According to r²SCAN+rVV10 on r²SCAN geometries, the recoil ejection of Br from the surface of aminated monoclinic HfO2(001), with 3.8 bridging NH2 and 3.8 bridging OH per nm², then modified (NH2 replaced by Br: 2.8 per nm²) (Br knocked outward at 0° to the surface normal, starting 0.15 Å below the highest atom, 2 Br-Hf bonds to the substrate, 1.06 nm² supercell at 0 K) (remark: not checked against measurements) has an unrelaxed removal energy of neutral Br (all atoms fixed) of 5.08 eV. According to r²SCAN+rVV10 on r²SCAN geometries, the recoil ejection of F from the surface of Cl-terminated Si(111) (initially one Cl per surface Si) with 0.9 Cl atoms per nm² replaced by F (PKA: F with 1 F–Si bond to the surface, depth from topmost atom: 0.46 Å, direction: outward normal, cell: 1.15 nm², temperature: 0 K) (remark: the same calculation in r2SCAN missed its lab check on differences between elements' cohesive energies) has an unrelaxed removal energy of neutral F (all atoms fixed) of 5.79 eV. At the PBEsol on r²SCAN geometries level, the recoil ejection of Ge from the surface of O/Ge(100) at a coverage of 1.6 nm⁻² (substrate initially bare with p(2×2) buckled dimers) (out-of-plane outward kick to Ge, surface bonds 3 Ge-Ge and 2 Ge-O, 0.82 Å below the highest atom, 1.28 nm² cell, T 0 K) (remark: the same calculation in r2SCAN missed its lab check on differences between elements' cohesive energies) shows an unrelaxed removal energy of neutral Ge (all atoms fixed) of 7.86 eV. According to PBEsol on r²SCAN geometries, the recoil ejection of H from the surface of amorphous SiO₂ bearing 2.1 trimethylsiloxy (OSiMe3) groups and 2.1 OH groups per nm² (PKA: H with 1 H–O bond to the surface, depth from topmost atom: 3.80 Å, direction: outward normal, cell: 1.45 nm², temperature: 0 K) (remark: not checked against measurements; a learned potential made the glass) has an unrelaxed removal energy of neutral H (all atoms fixed) of 5.79 eV. At the r²SCAN+rVV10 on r²SCAN geometries level, the recoil ejection of F from the surface of restructured form of amorphous Al₂O₃ with F (F knocked outward at 0° to the surface normal, no atom higher, 1 F-Al bond to the substrate, 1.11 nm² supercell at 0 K) (remark: not checked against measurements; a learned potential made the glass) shows an unrelaxed removal energy of neutral F (all atoms fixed) of 7.06 eV. According to r2SCAN meta-GGA, the recoil ejection of Br from the surface of initially adsorbate-free Al(110) slab with Br added at an areal density of 17.8 nm⁻² (Br knocked outward at 0° to the surface normal, no atom higher, 1 Br-Al bond to the substrate, 0.90 nm² supercell at 0 K) (remark: this method missed its lab check on differences between elements' cohesive energies) has an unrelaxed removal energy of neutral Br (all atoms fixed) of 3.88 eV. According to RPBE on r²SCAN geometries, the recoil ejection of O from the surface of reconstructed clean β-Ga₂O₃(010) (outermost O atom held by 2 O-Ga bonds to the surface, recoil direction 25° from the outward normal with random open azimuth, 1.37 nm² cell, 0 K) (remark: not checked against measurements) has an unrelaxed removal energy of neutral O (all atoms fixed) of 5.84 eV. At the r²SCAN+rVV10 on r²SCAN geometries level, the recoil ejection of Cl from the surface of HCl-dosed clean amorphous InGaZnO₄, 0.9 HCl/nm² (1.16 nm² slab at 0 K, outermost Cl launched along the outward normal, 2 bonds to substrate Zn) (remark: not checked against measurements; not converged with the k-mesh; a learned potential made the glass) shows an unrelaxed removal energy of neutral Cl (all atoms fixed) of 4.77 eV. At the PBEsol on r²SCAN geometries level, the recoil ejection of H from the surface of OH/H-terminated GaAs(110) surface, with one OH atop every topmost Ga and one H atop every topmost As (H knocked outward at 0° to the surface normal, no atom higher, 1 H-O bond to the substrate, 1.35 nm² supercell at 0 K) (remark: not checked against measurements) shows an unrelaxed removal energy of neutral H (all atoms fixed) of 5.26 eV. According to r²SCAN+rVV10 on r²SCAN geometries, the recoil ejection of TiO from the surface of TiN(100) after 5.6 per nm² N-to-2 O replacements on the bare surface (kick along the outward normal to the group TiO as a whole with ligands that it shared with its neighbours, which has 1 Ti-N, 3 Ti-O and 1 O-Ti bonds to the surface and whose Ti is outermost, 0.71 nm² cell at 0 K) (remark: not checked against measurements) has a neutral TiO removal energy at frozen geometry of 13.12 eV. At the HSE06 on r²SCAN geometries level, the recoil ejection of ZnCl from the surface of bare wurtzite ZnO(101̄0) after O → 2 Cl substitution at 1.5 nm⁻² (outward-normal kick to the whole ZnCl group incl. shared ligands, 2 Zn-O, 1 Zn-Cl and 2 Cl-Zn bonds to the surface, Zn 2.85 Å below the highest atom, 1.34 nm² cell, 0 K) (remark: not checked against measurements) shows a neutral ZnCl removal energy at frozen geometry of 6.92 eV. According to PBEsol on r²SCAN geometries, the recoil ejection of Al(OH) from the surface of OH/H-terminated AlN(101̄0) surface, with one OH atop every topmost Al and one H atop every topmost N (Al(OH) launched as a whole along the outward normal, its Al having 3 bonds to surface N and lying 2.16 Å below the outermost atom, 0.93 nm² surface cell, T = 0 K) (remark: not checked against measurements) has a neutral Al(OH) removal energy at frozen geometry of 9.64 eV. According to PBEsol on r²SCAN geometries, the recoil ejection of SiO3 from the surface of initially bare β-Si3N4(10-10), then modified (2 N replaced by 3 O: 6.0 per nm²) (kick along the outward normal to the group SiO3 as a whole with ligands that it shared with its neighbours, which has 1 Si-O and 3 O-Si bonds to the surface and whose Si lies 2.42 Å below the highest atom, 1.32 nm² cell at 0 K) (remark: not checked against measurements) has a neutral SiO₃ removal energy at frozen geometry of 20.24 eV. At the PBEsol on r²SCAN geometries level, the recoil ejection of Rh from the surface of uncovered Rh(111) substrate (0 K, 0.75 nm² cell, outermost Rh kicked outward along the normal, 9 Rh-Rh bonds to the surface) (remark: the same calculation in r2SCAN missed its lab check on differences between elements' cohesive energies) shows an unrelaxed removal energy of neutral Rh (all atoms fixed) of 8.30 eV. According to PBEsol on r²SCAN geometries, the recoil ejection of Mo from the surface of initially adsorbate-free Mo(110) slab with Cl added at an areal density of 4.8 nm⁻² (out-of-plane outward kick to Mo, surface bonds 10 Mo-Mo and 2 Mo-Cl, 1.82 Å below the highest atom, 0.84 nm² cell, T 0 K) (remark: the same calculation in r2SCAN missed its lab check on differences between elements' cohesive energies) has an unrelaxed removal energy of neutral Mo (all atoms fixed) of 8.68 eV. At the r²SCAN+rVV10 on r²SCAN geometries level, the recoil ejection of MoF from the surface of monolayer MoS₂ containing F_S substitutional defects at 2.9 nm⁻² (MoF incl. shared ligands, outward surface-normal kick, 5 Mo-S, 1 F-Mo surface bonds, Mo 1.53 Å below the top atom, 1.40 nm² cell, 0 K) (remark: not checked against measurements) shows a neutral MoF removal energy at frozen geometry of 11.52 eV. At the RPBE on r²SCAN geometries level, the recoil ejection of SiH from the surface of 4H-SiC(0001) with one H on each top Si atom (SiH launched as a whole along the outward normal, its Si having 3 bonds to surface C and lying 1.49 Å below the outermost atom, 0.98 nm² surface cell, T = 0 K) (remark: not checked against measurements) shows a neutral SiH removal energy at frozen geometry of 9.41 eV. According to r2SCAN meta-GGA, the recoil ejection of CuI from the surface of initially adsorbate-free Cu(111) slab with I added at an areal density of 1.5 nm⁻² (kick along the outward normal to the group CuI as a whole with ligands that it shared with its neighbours, which has 9 Cu-Cu and 2 I-Cu bonds to the surface and whose Cu lies 2.22 Å below the highest atom, 0.66 nm² cell at 0 K) (remark: this method missed its lab check on differences between elements' cohesive energies) has a neutral CuI removal energy at frozen geometry of 4.84 eV. At the RPBE on r²SCAN geometries level, the recoil ejection of OH from the surface of OH/H-terminated GaN(101̄0) surface, with one OH atop every topmost Ga and one H atop every topmost N (OH with 1 O-Ga bond to the surface given a translational kick straight out along the normal, its O starting 0.48 Å under the highest atom, in a 0.99 nm² cell at 0 K) (remark: not checked against measurements) shows a neutral OH removal energy at frozen geometry of 4.53 eV.